gas-phase reaction CH3NHCHCH2 → CH3NCHCH2 + H; optB88-vdW//PBE0-D3(BJ) (remark: not checked against measurements); reaction enthalpy at 298 K 347.1 kJ/mol
gas-phase protolysis Pt(MeCp)(CH3)3 + HN(CH3)2 → Pt(N(CH3)2)(MeCp)(CH3)2 + CH4; r2SCAN-D4//ωB97X-D3(BJ) (remark: the same calculation in ωB97M-V missed its lab check on transition metals' reaction enthalpies); reaction enthalpy at 298 K 11.1 kJ/mol
gas-phase reaction Al(CH3CH(CH2)CH3)2(CH3O) → Al(CH3O) + CH3CH(CH3)CH2CH2CH(CH3)CH3; rev-vdW-DF2//PBE0-D3(BJ) (remark: not checked against measurements); reaction enthalpy at 298 K 64.1 kJ/mol
gas-phase oxidative addition of H₂ to Ir(acac) to form IrH₂(acac), acac: acetylacetonate; ωB97M-V//ωB97X-D3(BJ) (remark: this method missed its lab check on transition metals' reaction enthalpies); reaction enthalpy at 298 K -193.3 kJ/mol; Gibbs energy of reaction at 100 °C and 1 bar -153.2 kJ/mol; Gibbs energy of reaction at 200 °C and 1 bar -142.1 kJ/mol; Gibbs energy of reaction at 300 °C and 1 bar -130.9 kJ/mol; Gibbs energy of reaction at 400 °C and 1 bar -119.7 kJ/mol